Q: What does PBEsol give for monoclinic In$_4$Al$_2$Sb$_2$PN$_3$ (space group Pm, #6)?
A: The mean radius of the first coordination shell around the indium site is 2.550 Å.

Task: estimate the PBEsol result for monoclinic In$_2$AsN (space group Cm, #8).
Answer: mean radius of the first coordination shell around the indium site 2.193 Å

Task: estimate the PBEsol result for monoclinic InBNP (space group Cm, #8).
Answer: mean radius of the first coordination shell around the indium site 2.246 Å

Task: estimate the PBE+D3(BJ) result for In2SSeTe (space group R3m) (remark: doubtful: the result may have an error that comes from the set-up or the analysis).
Answer: mean radius of the first coordination shell around the indium site 2.778 Å